Formula	Case	Theory	Remark	Result
gas-phase conversion of ZnCl2 to Zn(SiHCl2)Cl via silylation by SiH2Cl2 with release of HCl	-	CCSD(T)//ωB97X-D3(BJ)	not checked against measurements; its basis overbinds saddles with such heavy atoms, so the barrier is probably too low	activation enthalpy at 298 K relative to the separated reactants on the singlet surface 171.8 kJ/mol
the gas-phase reaction HfI4 + cyclo[OSiH2OSiH2] → Hf(OSiH2OSiH2I)I3	second reactant: a molecular model of a siloxane ring of two Si; surface modeled: silica	PW6B95-D3(BJ)//ωB97X-D3(BJ)	not checked against measurements	activation enthalpy at 298 K relative to the separated reactants on the singlet surface -47.2 kJ/mol
gas-phase reaction Hf(MeCp)2(CH3)2 + Si(OH)(NH2)3 → Hf(OSi(NH2)3)(MeCp)(CH3)2 + MeCpH	second reactant: a molecular model of a silanol on nitride; surface modeled: silicon nitride; MeCpH: 1-methylcyclopentadiene	ωB97M-V//ωB97X-D3(BJ)	not checked against measurements; part of the path wasn't followed, so the barrier may be higher	activation enthalpy at 298 K relative to the separated reactants on the singlet surface 58.7 kJ/mol
gas-phase reaction Zr(NEtMe)4 + NH3 → Zr(NH2)(NEtMe)3 + HNEtMe	-	r2SCAN-D4//PBE0-D3(BJ)	not checked against measurements; the barrier from the reactants' complex may be much higher	one-step enthalpic barrier at 298 K, measured from the isolated reactants 9.0 kJ/mol
formation of Ti(SiF2I)I3 from TiI4 and SiF2 via gas-phase insertion	-	CCSD(T)//ωB97X-D3(BJ)	the same calculation in ωB97M-V missed its lab check on activation energies; its basis overbinds saddles with such heavy atoms, so the barrier is probably too low	activation enthalpy at 298 K relative to the separated reactants on the singlet surface -2.6 kJ/mol
gas-phase reaction AlMe3 + NH3 → AlMe2(NH2) + CH4	-	r2SCAN-D4//PBE0-D3(BJ)	not checked against measurements; the barrier from the reactants' complex may be much higher	one-step enthalpic barrier at 298 K, measured from the isolated reactants -3.6 kJ/mol
the gas-phase reaction InMe2(OiPr) + NH3 → InMe2(NH2) + iPrOH	-	r2SCAN-D4//PBE0-D3(BJ)	not checked against measurements; the saddle lies below the separated products; the reactants first form a complex; the barrier from the reactants' complex may be much higher	one-step enthalpic barrier at 298 K, measured from the isolated reactants -41.3 kJ/mol
gas-phase reaction TiCp(OMe)3 + H2O → TiCp(OH)(OMe)2 + MeOH	-	r2SCAN-D4//PBE0-D3(BJ)	not checked against measurements; the barrier from the reactants' complex may be much higher	one-step enthalpic barrier at 298 K, measured from the isolated reactants 16.6 kJ/mol
gas-phase reaction Al(CH3CH(CH2)CH3)2(CH3) → AlH(CH3CH(CH2)CH3)(CH3) + CH3C(CH2)CH3	-	CCSD(T)//PBE0-D3(BJ)	the same calculation in ωB97M-V missed its lab check on main-group barriers	enthalpy barrier at 298 K for one step 108.6 kJ/mol
homogeneous gas reaction AlCl3 + H → AlCl2 + HCl (abstraction by H)	-	ωB97M-V//ωB97X-D3(BJ)	this method missed its lab check on activation energies	doublet TS enthalpy relative to isolated reactants (T = 298 K) 65.4 kJ/mol
the gas-phase oxidative addition Ir(EtCp) + NH3 → IrH(EtCp)(NH2)	-	ωB97M-V//ωB97X-D3(BJ)	this method missed its lab check on activation energies; strong spin-orbit coupling is left out	activation enthalpy at 298 K relative to the separated reactants on the triplet surface -67.6 kJ/mol
the gas-phase reaction AlCl2(NHiPr) → AlHCl2 + HN=CMe2	-	CCSD(T)//PBE0-D3(BJ)	not checked against measurements; the saddle lies below the separated products	one-step enthalpic barrier at 298 K 134.8 kJ/mol
gas-phase reaction TaF5 + H2O → TaF4(OH) + HF	-	ωB97M(2)//PBE0-D3(BJ)	not checked against measurements; the saddle lies below the separated products; the barrier from the reactants' complex may be much higher	one-step enthalpic barrier at 298 K, measured from the isolated reactants 0.7 kJ/mol
the gas-phase reaction Ru(C2H5)Cp(CO)2 + cyclo[NHSiH2NHSiH2] → Ru(NHSiH2NHSiH2CH2CH3)Cp(CO)2	second reactant: a molecular model of a silazane ring of two Si; surface modeled: silicon nitride	r2SCAN-D4//ωB97X-D3(BJ)	not checked against measurements; a structure keeps a stray imaginary mode	activation enthalpy at 298 K relative to the separated reactants on the singlet surface 188.0 kJ/mol
the gas-phase reaction C6H5NH2 + cyclo[OSiH2OSiH2OSiH2] → C6H5NHSiH2OSiH2OSiH2OH	second reactant: a molecular model of a siloxane ring of three Si; surface modeled: silica	ωB97M-V//ωB97X-D3(BJ)	not checked against measurements	activation enthalpy at 298 K relative to the separated reactants on the singlet surface 114.4 kJ/mol
homogeneous gas reaction WOF4 + SiH4 → W(SiH3)(OH)F4 (addition route)	-	PW6B95-D3(BJ)//ωB97X-D3(BJ)	not checked against measurements	activation enthalpy at 298 K relative to the separated reactants on the singlet surface 202.9 kJ/mol